crystal & space group & case & method & result \\
\hline
Ti5Cr & Cmmm & - & GGA-PBEsol & electronic DOS in a window of about ±0.2 eV centered on the Fermi energy 1.298 states/eV per atom \\
BaSr2In3 & P4/mmm, tetragonal & - & GGA-PBEsol & electronic DOS in a window of about ±0.2 eV centered on the Fermi energy 0.659 states/eV per atom; Voigt–Reuss–Hill shear modulus 16.40 GPa; modulus of elasticity (Hill average) 41.59 GPa; single-crystal elastic constant C11 38.19 GPa; single-crystal elastic constant C12 26.26 GPa; single-crystal elastic constant C13 24.65 GPa \\
(010) NbW2Mo surface & Immm, orthorhombic & 9.0 Å film & r²SCAN+SOC & electronic DOS in a window of about ±0.2 eV centered on the Fermi energy 0.617 states/eV per atom \\
(101) CrNi4 surface & I4/m, tetragonal & 8.7 Å film & LDA (VWN) & electronic DOS in a window of about ±0.2 eV centered on the Fermi energy 1.440 states/eV per atom \\
HfPo & P63/mmc & (10-10) surface, 12.8 Å film & GGA-PBEsol & electronic DOS in a window of about ±0.2 eV centered on the Fermi energy 0.373 states/eV per atom \\
(110) Mg5PdCu4 surface & P4/mmm, tetragonal & 8.8 Å film & r2SCAN meta-GGA & electronic DOS in a window of about ±0.2 eV centered on the Fermi energy 0.369 states/eV per atom \\
(010) RuNi5Al6 surface & Cmmm, orthorhombic & 18.4 Å film & GGA-PBEsol & electronic DOS in a window of about ±0.2 eV centered on the Fermi energy 0.485 states/eV per atom \\
ScFeCo2Sb2 & Pmn21 & (100) surface, 8.3 Å film & GGA-PBEsol & electronic DOS in a window of about ±0.2 eV centered on the Fermi energy 0.605 states/eV per atom; degree of spin polarisation around EF 4.28 %; largest single-site spin moment (m_max) 2.577 μB \\